DFT results

At the DFT-r2SCAN level, Sr2InGa3O8 (R-3m) shows a V/N of 13 Å3/atom. At the SOGGA level, Ge2Sn2STe3 (P4mm) shows a V/N of 26 Å3/atom.